orthorhombic VTaB3 (001) surface (space group Cmcm, orthorhombic), 4.6 Å film by hybrid DFT (HSE06) → near-Fermi-level density of states (DOS, window half-width ≈ 0.2 eV) 0.355 states/eV per atom
Al3Cu4W, thin film exposing the (110) face, about 8 Å thick, with Pt for the outermost Al by BEEF-vdW → near-Fermi-level density of states (DOS, window half-width ≈ 0.2 eV) 0.482 states/eV per atom
tetragonal NiPtCo3Fe5 (110) surface (space group P4mm, tetragonal), 5.8 Å film by hybrid DFT (HSE06) → near-Fermi-level density of states (DOS, window half-width ≈ 0.2 eV) 0.225 states/eV per atom, near-E_F spin polarization 28.17 %, largest atomic spin magnetic moment 3.487 μ_B
cubic Nb3Ti (110) surface (space group Fm-3m, cubic), 18.4 Å film by OFR2 (remark: doubtful) → near-Fermi-level density of states (DOS, window half-width ≈ 0.2 eV) 1.728 states/eV per atom
SrIn2Bi (space group Pmmn), (100) surface, 7.3 Å film by vdW-DF2 (remark: doubtful) → near-Fermi-level density of states (DOS, window half-width ≈ 0.2 eV) 0.256 states/eV per atom
Co4Pd2Ni (space group R3m), (11-20) surface, 5.1 Å film by DFT (r2SCAN) → near-Fermi-level density of states (DOS, window half-width ≈ 0.2 eV) 0.755 states/eV per atom, near-E_F spin polarization -50.70 %, largest atomic spin magnetic moment 2.188 μ_B
cubic NbO (110) surface (space group Pm-3m, cubic), 6.9 Å film by optB88-vdW → near-Fermi-level density of states (DOS, window half-width ≈ 0.2 eV) 0.796 states/eV per atom
rhombohedral Au3Ba4 (10-11) surface (space group R-3m, rhombohedral), 9.4 Å film by r²SCAN+rVV10 → near-Fermi-level density of states (DOS, window half-width ≈ 0.2 eV) 0.933 states/eV per atom
B11 AuTi (100) surface (space group P4/nmm, tetragonal), 9.9 Å film by HISS → near-Fermi-level density of states (DOS, window half-width ≈ 0.2 eV) 0.433 states/eV per atom
TiWSi4 (space group C2/m), (100) surface, 13.6 Å film by DFT (PBEsol) → near-Fermi-level density of states (DOS, window half-width ≈ 0.2 eV) 0.523 states/eV per atom
Mo3CoNi2Si3 (space group Imm2), (010) surface, 4.0 Å film by DFT (PBEsol) → near-Fermi-level density of states (DOS, window half-width ≈ 0.2 eV) 0.704 states/eV per atom
monoclinic Cu5Ni4Co (100) surface (space group C2/m, monoclinic), 12.4 Å film by DFT (PBEsol) → near-Fermi-level density of states (DOS, window half-width ≈ 0.2 eV) 1.041 states/eV per atom, near-E_F spin polarization -62.57 %, largest atomic spin magnetic moment 1.723 μ_B
tetragonal AlGaCu (101) surface (space group P4/nmm, tetragonal), 9.9 Å film by r²SCAN+D3(BJ) → near-Fermi-level density of states (DOS, window half-width ≈ 0.2 eV) 0.452 states/eV per atom
tetragonal Pd2CaGeSi (100) surface (space group I4mm, tetragonal), 8.4 Å film by r²SCAN+SOC → near-Fermi-level density of states (DOS, window half-width ≈ 0.2 eV) 0.535 states/eV per atom
rhombohedral MoVTaC2 (11-20) surface (space group R3m, rhombohedral), 7.6 Å film by N12 → near-Fermi-level density of states (DOS, window half-width ≈ 0.2 eV) 0.747 states/eV per atom
tetragonal Cu4Au4Ge (001) surface (space group I4/mmm, tetragonal), 5.7 Å film by hybrid DFT (HSE06) (remark: doubtful) → near-Fermi-level density of states (DOS, window half-width ≈ 0.2 eV) 0.148 states/eV per atom
cubic InAg2Zr (110) surface (space group Fm-3m, cubic), 4.7 Å film by DFT (LDA) → near-Fermi-level density of states (DOS, window half-width ≈ 0.2 eV) 0.820 states/eV per atom
orthorhombic ZnNi4O5 (001) surface (space group Immm, orthorhombic), 21.9 Å film by vdW-DF (remark: not the ground state) → near-Fermi-level density of states (DOS, window half-width ≈ 0.2 eV) 0.429 states/eV per atom, near-E_F spin polarization 1.50 %, largest atomic spin magnetic moment 1.532 μ_B
orthorhombic AlIn2Sb3 (001) surface (space group Pmmn, orthorhombic), 10.5 Å film by hybrid DFT (HSE06) → near-Fermi-level density of states (DOS, window half-width ≈ 0.2 eV) 0.311 states/eV per atom
rhombohedral AlTi2C (11-20) surface (space group R3m, rhombohedral), 7.6 Å film by hybrid DFT (HSE06) → near-Fermi-level density of states (DOS, window half-width ≈ 0.2 eV) 0.435 states/eV per atom
orthorhombic RhMnP (001) surface (space group Pnma, orthorhombic), 10.5 Å film by DFT (r2SCAN) → near-Fermi-level density of states (DOS, window half-width ≈ 0.2 eV) 0.412 states/eV per atom, near-E_F spin polarization -7.97 %, largest atomic spin magnetic moment 4.013 μ_B
orthorhombic WRuO5 (100) surface (space group Pmma, orthorhombic), 7.7 Å film by HSE03 → near-Fermi-level density of states (DOS, window half-width ≈ 0.2 eV) 0.303 states/eV per atom
tetragonal Ag2SrGeSi (100) surface (space group I4mm, tetragonal), 6.6 Å film by DFT (PBEsol) → near-Fermi-level density of states (DOS, window half-width ≈ 0.2 eV) 0.411 states/eV per atom
orthorhombic Sc2SbBi (010) surface (space group Pbcm, orthorhombic), 10.8 Å film by optB86b-vdW → near-Fermi-level density of states (DOS, window half-width ≈ 0.2 eV) 0.221 states/eV per atom